DFT results

Q: What does DFT (r2SCAN) give for Sc2ZrO5 (space group Cmcm)?
A: The atomic volume is 13.5 Å³/atom.

Q: What does DFT (r2SCAN) give for Pt2CsGe2 (space group I4/mmm)?
A: The theoretical Eg is 0.00 eV.

Q: What does r2SCAN+rVV10 give for the (102) surface of Ba5Ge3O (space group P4/ncc)?
A: The E_vac − EF is 2.11 eV.

Task: estimate the DFT (r2SCAN) result for Zn23Pd3 (space group P-6).
Answer: shear modulus 45 GPa and modulus of elasticity in tension 119 GPa